First-principles data

a-InGaO (In:Ga = 1:2), O atom (bonded to 2 In and 1 Ga at 1.84 to 2.12 Å), defect-free quenched configuration #4
functional: HSE06 on r²SCAN geometries
remark: such values missed their lab check; a learned potential made the glass
¹⁷O quadrupole coupling C_Q (eQV_zz/h): 6.07 MHz

a-GaZnO (Ga:Zn = 2:1), O atom (bonded to 3 Ga; 3.26 Å from the defect) at interstitial H (charge -1; as a hydroxyl; nearest metals Zn at 2.4 Å, Ga at 2.4 Å, Ga at 2.4 Å, Zn at 2.5 Å and Ga at 2.6 Å)
functional: LAK on r²SCAN geometries
remark: such values missed their lab check; a learned potential made the glass; metals trap two of the electrons; includes a lasting rearrangement of the glass
¹⁷O quadrupole coupling C_Q (eQV_zz/h): 5.97 MHz

amorphous In-Ga-Zn oxide (In:Ga:Zn = 4:1:1), O atom (of a hydroxyl; neighbours In at 2.20 Å (which has 6 O), In at 2.32 Å (6 O); H at 0.980 Å; 0.98 Å from the defect) at interstitial H (charge -1; as a hydroxyl; nearest metals In at 2.5 Å, In at 2.7 Å, In at 2.8 Å, In at 3.2 Å and In at 3.3 Å)
functional: HSE06 on r²SCAN geometries
remark: such values missed their lab check; a learned potential made the glass; metals trap two of the electrons, and in HSE06 such forms are almost never as stable as charge +1; includes a lasting rearrangement of the glass
¹⁷O quadrupole coupling C_Q (eQV_zz/h): 6.44 MHz
electric field gradient asymmetry parameter: 0.57

amorphous Ga-Zn oxide (Ga:Zn = 5:1), O atom (bonded to 3 Ga at 1.83 to 1.92 Å) (the 2nd highest in coupling of 3 such), defect-free, quenched sample 6
functional: HSE06 on r²SCAN geometries
remark: such values missed their lab check; a learned potential made the glass
¹⁷O quadrupole coupling C_Q (eQV_zz/h): 5.59 MHz

a-InZnO (In:Zn = 2:1), O atom (bonded to 2 In and 1 Zn at 2.06 to 2.11 Å), defect-free quenched configuration #7
functional: HSE06 on r²SCAN geometries
remark: such values missed their lab check; a learned potential made the glass
¹⁷O quadrupole coupling C_Q (eQV_zz/h): -1.89 MHz

amorphous In-Ga-Zn oxide (In:Ga:Zn = 3:2:1), O atom (bonded to 2 In and 1 Ga; 2.99 Å from the defect) at an O vacancy holding one H (charge -1; as H on metal; the missing O was bonded to 1 In, 1 Ga and 2 Zn; nearest metals Ga at 1.8 Å, Zn at 2.1 Å, In at 2.4 Å, Zn at 2.7 Å and Ga at 3.2 Å)
functional: r²SCAN
remark: such values missed their lab check; a learned potential made the glass; it may ionize in a larger cell; metals trap two of the electrons, and in HSE06 such forms are almost never as stable as charge +1
¹⁷O quadrupole coupling C_Q (eQV_zz/h): 4.81 MHz
electric field gradient asymmetry parameter: 0.47

amorphous phase of In-Ga-Zn-O with 3:1:1 cation stoichiometry, O atom (bonded to 3 In and 1 Zn; 2.78 Å from the defect) at an O vacancy (charge 0; the missing O was bonded to 1 In and 2 Ga; nearest metals In at 1.4 Å, Ga at 1.8 Å, Ga at 2.3 Å, In at 3.5 Å and In at 3.5 Å)
functional: HSE06 on r²SCAN geometries
remark: such values missed their lab check; a learned potential made the glass; it may ionize in a larger cell
¹⁷O quadrupole coupling C_Q (eQV_zz/h): 3.54 MHz

a-InGaO (In:Ga = 1:5), O atom (bonded to 3 Ga; 3.32 Å from the defect) at interstitial H (charge +1; as a hydroxyl; nearest metals Ga at 2.4 Å, Ga at 2.5 Å, Ga at 2.6 Å, In at 2.8 Å and Ga at 2.8 Å)
functional: r²SCAN
remark: such values missed their lab check; a learned potential made the glass
¹⁷O quadrupole coupling C_Q (eQV_zz/h): 5.78 MHz
electric field gradient asymmetry parameter: 0.14

amorphous In-Zn oxide (In:Zn = 1:5), O atom (bonded to 4 Zn; 3.94 Å from the defect) at an O vacancy (charge +2; the missing O was bonded to 4 Zn; nearest metals Zn at 1.7 Å, Zn at 2.4 Å, Zn at 2.7 Å, Zn at 2.9 Å and In at 3.1 Å)
functional: r²SCAN
remark: such values missed their lab check; a learned potential made the glass; includes a lasting rearrangement of the glass
¹⁷O quadrupole coupling C_Q (eQV_zz/h): -3.70 MHz
electric field gradient asymmetry parameter: 0.65

amorphous In-Ga oxide (In:Ga = 1:1), O atom (bonded to 1 In and 2 Ga at 1.81 to 2.21 Å), defect-free, quenched sample 8
functional: HSE06 on r²SCAN geometries
remark: such values missed their lab check; a learned potential made the glass
¹⁷O quadrupole coupling C_Q (eQV_zz/h): 6.02 MHz

amorphous In-Zn oxide (In:Zn = 1:3), O atom (bonded to 2 In and 2 Zn; 2.59 Å from the defect) at an O vacancy with one H 2.2 Å away (charge -1; as H on metal; the missing O was bonded to 1 In and 3 Zn; the metals nearest to the vacant site are Zn at 1.6 Å, In at 1.9 Å, Zn at 2.1 Å, Zn at 2.2 Å and Zn at 3.2 Å)
functional: HSE06 on r²SCAN geometries
remark: such values missed their lab check; a learned potential made the glass; the structure isn't a minimum in HSE06; it may ionize in a larger cell; metals trap two of the electrons, and in HSE06 such forms are almost never as stable as charge +1
¹⁷O quadrupole coupling C_Q (eQV_zz/h): -2.69 MHz

amorphous Ga-Zn oxide (Ga:Zn = 1:1), O atom (bonded to 2 Ga and 2 Zn; 2.81 Å from the defect) at interstitial H (charge +1; as a hydroxyl; nearest metals Zn at 2.3 Å, Zn at 2.3 Å, Ga at 2.4 Å, Zn at 2.5 Å and Ga at 3.0 Å)
functional: HSE06 on r²SCAN geometries
remark: such values missed their lab check; a learned potential made the glass
¹⁷O quadrupole coupling C_Q (eQV_zz/h): 3.99 MHz

a-GaZnO (Ga:Zn = 1:2), O atom (bonded to 1 Ga and 2 Zn; 3.16 Å from the defect) at an O vacancy (charge 0; the missing O was bonded to 1 Ga and 2 Zn; nearest metals Ga at 1.5 Å, Zn at 1.5 Å, Zn at 1.9 Å, Ga at 3.0 Å and Zn at 3.3 Å)
functional: HSE06 on r²SCAN geometries
remark: such values missed their lab check; a learned potential made the glass; the sign means little, as η is near 1
¹⁷O quadrupole coupling C_Q (eQV_zz/h): 3.31 MHz

amorphous phase of In-Ga-Zn-O with 2:3:1 cation stoichiometry, O atom (bonded to 2 Ga and 1 Zn; 3.10 Å from the defect) at an O vacancy (charge +2; the missing O was bonded to 1 In and 2 Ga; nearest metals Ga at 2.3 Å, Ga at 2.4 Å, In at 2.6 Å, Zn at 2.8 Å and Ga at 3.1 Å)
functional: HSE06 on r²SCAN geometries
remark: such values missed their lab check; a learned potential made the glass; includes a lasting rearrangement of the glass; the sign means little, as η is near 1
¹⁷O quadrupole coupling C_Q (eQV_zz/h): -4.31 MHz

amorphous phase of In-Ga-Zn-O with 10:1:1 cation stoichiometry, O atom (bonded to 3 In and 1 Zn; 3.45 Å from the defect) at an O vacancy holding one H (charge +1; as H on metal; the missing O was bonded to 2 In and 1 Ga; nearest metals In at 1.8 Å, In at 2.2 Å, Ga at 2.8 Å, In at 3.2 Å and In at 3.6 Å)
functional: HSE06 on r²SCAN geometries
remark: such values missed their lab check; a learned potential made the glass
¹⁷O quadrupole coupling C_Q (eQV_zz/h): -4.94 MHz

amorphous phase of In-Ga-Zn-O with 1:2:1 cation stoichiometry, O atom (bonded to 3 Ga; 3.12 Å from the defect) at an O vacancy with one H 2.4 Å away (charge -1; as H on metal; the missing O was bonded to 3 Ga; the metals nearest to the vacant site are Ga at 1.4 Å, Zn at 2.0 Å, Ga at 2.3 Å, Zn at 3.0 Å and Ga at 3.2 Å)
functional: LAK on r²SCAN geometries
remark: such values missed their lab check; a learned potential made the glass; metals trap two of the electrons, and in HSE06 such forms are almost never as stable as charge +1
¹⁷O quadrupole coupling C_Q (eQV_zz/h): 5.01 MHz

amorphous phase of In-Ga-Zn-O with 2:1:3 cation stoichiometry, O atom (bonded to 2 In and 2 Zn; 3.47 Å from the defect) at an O vacancy (charge 0; the missing O was bonded to 2 In, 1 Ga and 1 Zn; nearest metals In at 1.7 Å, Zn at 1.9 Å, Ga at 2.1 Å, In at 2.7 Å and Zn at 3.7 Å)
functional: LAK on r²SCAN geometries
remark: such values missed their lab check; a learned potential made the glass
¹⁷O quadrupole coupling C_Q (eQV_zz/h): 1.74 MHz

amorphous In-Ga-Zn oxide (In:Ga:Zn = 1:4:1), O atom (bonded to 1 In, 2 Ga and 1 Zn at 1.87 to 2.18 Å), defect-free, quenched sample 7
functional: HSE06 on r²SCAN geometries
remark: such values missed their lab check; a learned potential made the glass
¹⁷O quadrupole coupling C_Q (eQV_zz/h): -2.14 MHz

amorphous In-Ga oxide (In:Ga = 2:1), O atom (bonded to 3 In and 1 Ga at 1.98 to 2.32 Å), defect-free, quenched sample 8
functional: r²SCAN
remark: such values missed their lab check; a learned potential made the glass
¹⁷O quadrupole coupling C_Q (eQV_zz/h): 3.03 MHz
electric field gradient asymmetry parameter: 0.78

am-InGaZnO4, O atom (bonded to 2 Ga and 1 Zn; 3.76 Å from the defect) at interstitial H (charge +1; as a hydroxyl; nearest metals Ga at 2.6 Å, In at 2.7 Å, In at 2.7 Å, Ga at 3.0 Å and Zn at 3.4 Å)
functional: HSE06 on r²SCAN geometries
remark: such values missed their lab check; a learned potential made the glass; includes a lasting rearrangement of the glass
¹⁷O quadrupole coupling C_Q (eQV_zz/h): 4.59 MHz

amorphous phase of In-Ga-Zn-O with 1:3:6 cation stoichiometry, O atom (bonded to 1 In, 1 Ga and 1 Zn; to 2 In, 1 Ga and 1 Zn without the defect; 1.78 Å from the defect) at interstitial H (charge -1; as a hydroxyl; nearest metals Zn at 2.5 Å, Zn at 2.6 Å, In at 2.7 Å, In at 2.8 Å and In at 3.1 Å)
functional: LAK on r²SCAN geometries
remark: such values missed their lab check; a learned potential made the glass; metals trap two of the electrons, and in HSE06 such forms are almost never as stable as charge +1
¹⁷O quadrupole coupling C_Q (eQV_zz/h): 3.60 MHz

amorphous In-Ga-Zn oxide (In:Ga:Zn = 1:1:4), O atom (bonded to 4 Zn; 2.57 Å from the defect) at an O vacancy holding one H (charge -1; as H on metal; the missing O was bonded to 1 Ga and 2 Zn; nearest metals Zn at 1.4 Å, Ga at 1.8 Å, Zn at 2.0 Å, Zn at 3.4 Å and In at 3.6 Å)
functional: LAK on r²SCAN geometries
remark: such values missed their lab check; a learned potential made the glass; it may ionize in a larger cell; metals trap two of the electrons, and in HSE06 such forms are almost never as stable as charge +1
¹⁷O quadrupole coupling C_Q (eQV_zz/h): -1.20 MHz

a-InZnO (In:Zn = 1:2), O atom (bonded to 4 Zn; 3.10 Å from the defect) at an O vacancy with one H 3.9 Å away (charge -1; as H on metal; the missing O was bonded to 1 In and 3 Zn; the metals nearest to the vacant site are In at 1.7 Å, Zn at 1.8 Å, In at 2.4 Å, In at 2.5 Å and Zn at 3.2 Å)
functional: LAK on r²SCAN geometries
remark: such values missed their lab check; a learned potential made the glass; it may ionize in a larger cell; metals trap two of the electrons, and in HSE06 such forms are almost never as stable as charge +1; includes a lasting rearrangement of the glass
¹⁷O quadrupole coupling C_Q (eQV_zz/h): -3.13 MHz

a-GaZnO (Ga:Zn = 1:5), O atom (bonded to 4 Zn; 3.97 Å from the defect) at interstitial H (charge -1; as a hydroxyl; nearest metals Zn at 2.5 Å, Zn at 2.5 Å, Zn at 2.6 Å, Zn at 2.6 Å and Zn at 2.9 Å)
functional: LAK on r²SCAN geometries
remark: such values missed their lab check; a learned potential made the glass; it may ionize in a larger cell; metals trap two of the electrons, and in HSE06 such forms are almost never as stable as charge +1; includes a lasting rearrangement of the glass
¹⁷O quadrupole coupling C_Q (eQV_zz/h): 4.27 MHz